Calculated properties

Rb2PdF5 (P4/mmm), neutral F interstitial, 32-atom cell; DFT (PBEsol) (remark: doubtful: the average over energy may be far from the value at the Fermi level itself, and can even change the other way); density of states within about 0.4 eV of the Fermi energy 0.217 states/eV per atom
Au$_2$Y$_2$Mg$_3$ (Cmmm, #65); r²SCAN+rVV10; density of states within about 0.4 eV of the Fermi energy 0.538 states/eV per atom
Ca3PtNi8 (R-3m); DFT (PBEsol) (remark: doubtful: it relaxed to a cell whose proportions differ from the given one's by over 8%); density of states within about 0.4 eV of the Fermi energy 1.080 states/eV per atom; spin polarisation of the electronic states near the Fermi level -25.64 %; largest local magnetic moment (spin contribution) 0.381 μB
Cu$_2$TiSb (P4/mmm, #123), substitutional Ge on the Sb site, 1 in 8; r2SCAN meta-GGA; density of states within about 0.4 eV of the Fermi energy 0.453 states/eV per atom
SnTiSe$_4$ (P$\bar{3}$m1, #164); rVV10; density of states within about 0.4 eV of the Fermi energy 0.354 states/eV per atom
FeB (Cmcm, #63), substitutional Be on the Fe site, 1 in 12; r2SCAN meta-GGA; density of states within about 0.4 eV of the Fermi energy 0.459 states/eV per atom; spin polarisation of the electronic states near the Fermi level -43.03 %; net spin magnetization integrated over the cell 19.75 μB; largest local magnetic moment (spin contribution) 2.018 μB
In$_8$RhSc$_2$ (P4/mmm, #123), neutral In vacancy (site 2 of 3), 33-atom cell; HSE06 hybrid DFT; density of states within about 0.4 eV of the Fermi energy 0.340 states/eV per atom
FeTiAs (P$\bar{6}$2m, #189); DFT-LDA; density of states within about 0.4 eV of the Fermi energy 0.835 states/eV per atom